Computed values

PBEsol+DMFT predicts that CoMg₃Mn₆O₁₆ (P3m1) (remark: not the ground state) has a largest lasting moment of a d shell in the paramagnet of 2.944 μB and a largest instantaneous moment of a d shell of 3.138 μB. HSE06 hybrid DFT predicts that ordered Rb₀.₇₅K₀.₂₅H (Cmmm) (remark: doubtful) has a mean electron effective mass of 0.49 m_e. SG4 predicts that Cu₅Zn (P4/mmm) has a volume of 11.7 Å³/atom. DFT (PBEsol) gives Cd₇Se₅Te₂ (R3̄m) (remark: without LO-TO splitting) a highest zone-center phonon frequency of 160 cm-1.